Simulation summary

CaNi4O8 (R-3m, No. 166), biaxially strained by +0.5% in the (0001) plane / DFT (r2SCAN) / lattice constant a: 5.686 Å / lattice constant c: 16.64 Å / density: 4.309 g/cm³ / mean distance to the nearest neighbour: 1.923 Å / shortest distance from Ca to its first shell of neighbours: 2.365 Å / longest distance from Ca to its first shell of neighbours: 2.365 Å